First-principles data

Ge5Si3Sn4 [Cm] by DFT-r2SCAN -> cell volume per atom 26 A^3/atom
NbNiO4 [P2/c], (001) surface, slab thickness = 5.0 Å by optB88-vdW -> net magnetic moment μ 0.2 μB per atom
rhodium (Rh) [Fm-3m], (311) surface, slab thickness = 3.4 Å by DFT-PBEsol -> workfunction 4.8 eV; vs experiment: Rh (fcc, Fm-3m): work function = 4.8 eV (photoelectric)
Al2Ga [P-3m1], B replacing Ga (B_Ga), on 1 of 9 sublattice sites by DFT-PBEsol (remark: doubtful) -> density of states within about 0.4 eV of the Fermi energy 0.341 states/eV per atom